According to r²SCAN+rVV10, monoclinic La₆SbAs₃P₂ (space group C2/m) has a N(EF) of 0.039 per eV per atom.

According to DFT-r2SCAN, orthorhombic SnSc₄SbN (space group Cmcm) has a N(EF) of 0.46 per eV per atom.

According to r²SCAN+rVV10, monoclinic Sc₅YSb₆ (space group C2/m) has a N(EF) of 0.14 per eV per atom.

According to DFT-r2SCAN, hexagonal AlPdCe (space group P6̄2m) has a N(EF) of 1.30 per eV per atom.

At the DFT-r2SCAN level, tetragonal Mn₅V₄Zr (space group P4/mmm) shows a N(EF) of 0.65 per eV per atom.

At the DFT-r2SCAN level, SrGaGe (space group Imm2) shows a N(EF) of 0.37 per eV per atom.

According to DFT-r2SCAN, cubic AlZnCuY (space group F4̄3m) has a N(EF) of 0.25 per eV per atom.

According to r²SCAN+rVV10, orthorhombic Ba₅Te₄I (space group Immm) has a N(EF) of 0.29 per eV per atom.

According to DFT-r2SCAN, tetragonal Ni₉TaGe₂ (space group P4/mmm) has a N(EF) of 0.31 per eV per atom.

At the DFT-r2SCAN level, tetragonal Ga₄Rh₅Mg (space group P4/mmm) shows a N(EF) of 0.19 per eV per atom.

At the r²SCAN+rVV10 level, monoclinic Y₄Te₂SeS (space group P2/m) shows a N(EF) of 0.31 per eV per atom.

At the DFT-r2SCAN level, La2Rh2Ag (space group Immm) shows a N(EF) of 0.63 per eV per atom.